First-principles data

Within r2SCAN, LaTaNbGe2 (I-4m2) is found to have a lanthanum 5d density of states at the Fermi energy per eV per lanthanum atom of 0.52, a lanthanum 4f density of states at the Fermi energy per eV per lanthanum atom of 0.034, a tantalum 5d density of states at the Fermi energy per eV per tantalum atom of 0.47, a niobium 4d density of states at the Fermi energy per eV per niobium atom of 0.41, a germanium 4s density of states at the Fermi energy per eV per germanium atom of 0.003 and a germanium 4p density of states at the Fermi energy per eV per germanium atom of 0.055.